Computed values

| Formula | System | Method | Remark | Result |
|---|---|---|---|---|
| c-silicon | H_i–Fe_i pair, M_tot = 2 μ_B at q = +1, M_tot = 3 μ_B at q = 0, metastable state at q = 0 | r²SCAN | such energies were too low in their lab check | vertical excitation energy from the defect level to the CBM, initial charge state 0 0.70 eV; Eem^vert (h⁺ capture, initial q = 0) 0.07 eV |
| amorphous Al2O3 with 7.2 OH per nm² | reaction O-H* + MoCl5 → O-MoCl4* + HCl at a full inhibitor layer of 1,3-diisopropylimidazol-2-ylidene (bound by IiPr → IiPr*; 0.9 per nm²), 1.11 nm² cell | r²SCAN+rVV10 | one patch of a glass that a learned potential made; the slab has a lower form | QTAIM charge of the reacting O atom at the transition state -0.97 e; QTAIM charge of the reacting H atom at the transition state 0.52 e; QTAIM charge of the reacting Mo atom at the transition state 2.21 e; QTAIM charge of the reacting Cl atom at the transition state -0.56 e |